Computed values

| compound | symmetry | method | result |
|---|---|---|---|
| Mg2HgZnS4 | P3m1 | HISS | volume 22.5 Å^3/atom |
| TaSi3CGe3 | R3m | MACE-MPA-0 (machine-learned potential) | Hill shear modulus 26.90 GPa; E_Hill 74.23 GPa; single-crystal elastic constant C11 148.5 GPa; single-crystal elastic constant C12 87.54 GPa; single-crystal elastic constant C13 74.12 GPa; single-crystal elastic constant C33 157.9 GPa |